Calculated properties

1. Ti3VC4 in Cmmm, no. 65: isotropic Eliashberg theory in r2SCAN isotropic Eliashberg Tc 2.7 K
2. Pd3B in Pnma, no. 62: isotropic Eliashberg theory in r2SCAN isotropic Eliashberg Tc 0.0 K
3. Ba3Sn2N2 in P21/m, no. 11: isotropic Eliashberg theory in PBEsol isotropic Eliashberg Tc 0.1 K
4. Nb4SiC2 in Cmcm, no. 63: isotropic Eliashberg theory in PBEsol isotropic Eliashberg Tc 0.4 K
5. Hf3InC2 in P63/mmc: isotropic Eliashberg theory in r2SCAN isotropic Eliashberg Tc 0.0 K
6. B19 MoRh: isotropic Eliashberg theory in r2SCAN isotropic Eliashberg Tc 3.8 K; vs experimental value: MoRh (A3, P63/mmc): superconducting temperature = 1.97 K
7. Zr2CdTl in P4/mmm, no. 123, spin-orbit: if heavy: Eliashberg theory (on r2SCAN's linear response, with PBEsol's spin-orbit correction) isotropic Eliashberg Tc 0.0 K, anisotropic Eliashberg Tc (r2SCAN, with any spin-orbit correction) 0.0 K, λe-ph 0.33, logarithmic average phonon frequency ω_log in r2SCAN, including any spin-orbit correction 13.5 meV, r2SCAN electronic specific heat coefficient γ, including any spin-orbit correction 8.79 mJ/(mol K²), λ⟨ω²⟩ (r2SCAN, with any SOC correction) 85 meV²
8. Li2Cu7Ga3 in I4/mmm, no. 139: isotropic Eliashberg theory in r2SCAN isotropic Eliashberg Tc 0.1 K
9. CaTi2N3 in Immm: isotropic Eliashberg theory in r2SCAN isotropic Eliashberg Tc 0.4 K
10. ThCu4Au in F-43m, no. 216: isotropic Eliashberg theory in r2SCAN isotropic Eliashberg Tc 0.0 K
11. ZrTa2C3 in Immm, no. 71: isotropic Eliashberg theory in r2SCAN isotropic Eliashberg Tc 6.4 K
12. Y8InS4 in I4/m, no. 87: isotropic Eliashberg theory in r2SCAN isotropic Eliashberg Tc 0.0 K
13. ZrTi3N4 in Cmmm, no. 65: isotropic Eliashberg theory in r2SCAN isotropic Eliashberg Tc 13.1 K
14. Ti5B6 in Cmmm, no. 65: isotropic Eliashberg theory in r2SCAN isotropic Eliashberg Tc 0.0 K
15. Zr2TiC3 in P-3m1, no. 164: isotropic Eliashberg theory in r2SCAN isotropic Eliashberg Tc 0.0 K
16. Hf5ZrC4 in C2/m: isotropic Eliashberg theory in r2SCAN isotropic Eliashberg Tc 12.8 K
17. Ti8N2H in C2/m, no. 12: isotropic Eliashberg theory in r2SCAN isotropic Eliashberg Tc 1.3 K
18. Sr2N in R-3m: isotropic Eliashberg theory in r2SCAN isotropic Eliashberg Tc 0.0 K
19. Hf4GaSi in P4/mcc: isotropic Eliashberg theory in PBEsol isotropic Eliashberg Tc 0.1 K
20. ThGeSe in I4/mmm, no. 139: isotropic Eliashberg theory in PBEsol isotropic Eliashberg Tc 0.4 K
21. LiCa2Al3 in R-3m, no. 166: isotropic Eliashberg theory in r2SCAN isotropic Eliashberg Tc 1.2 K
22. Tb2SeS in R-3m: isotropic Eliashberg theory in r2SCAN isotropic Eliashberg Tc 0.3 K
23. B1 TaC: isotropic Eliashberg theory in PBEsol isotropic Eliashberg Tc 7.4 K; vs experimental value: superconducting temperature = 10 K (face-centred cubic)
24. Sc3Ni2In3 in P-62m: isotropic Eliashberg theory in r2SCAN isotropic Eliashberg Tc 0.3 K
25. Ta2SnC in P63/mmc, spin-orbit: if heavy: Eliashberg theory (on r2SCAN's linear response, with PBEsol's spin-orbit correction) isotropic Eliashberg Tc 1.0 K, anisotropic Eliashberg Tc (r2SCAN, with any spin-orbit correction) 1.1 K, λe-ph 0.48, logarithmic average phonon frequency ω_log in r2SCAN, including any spin-orbit correction 17.6 meV, r2SCAN electronic specific heat coefficient γ, including any spin-orbit correction 4.93 mJ/(mol K²), r2SCAN London penetration depth λL in the clean limit, including any SOC correction 44 nm
26. Ti3Ni2Zn3 in R-3m, no. 166, spin-orbit: if heavy: isotropic Eliashberg theory in r2SCAN isotropic Eliashberg Tc 0.0 K
27. bct In: isotropic Eliashberg theory in r2SCAN isotropic Eliashberg Tc 4.2 K; vs experimental value: superconducting temperature = 3.4 K (zero field)
28. rock-salt ScSe in Fm-3m: isotropic Eliashberg theory in r2SCAN isotropic Eliashberg Tc 10.1 K
29. Tb3P2Se in P-3m1: isotropic Eliashberg theory in r2SCAN isotropic Eliashberg Tc 0.0 K
30. Sc6As5S in C2/m, no. 12: isotropic Eliashberg theory in r2SCAN isotropic Eliashberg Tc 0.0 K
31. ZrTi3As4 in P3m1: isotropic Eliashberg theory in PBEsol isotropic Eliashberg Tc 0.0 K
32. SrZn5 in P6/mmm, no. 191: isotropic Eliashberg theory in r2SCAN isotropic Eliashberg Tc 0.8 K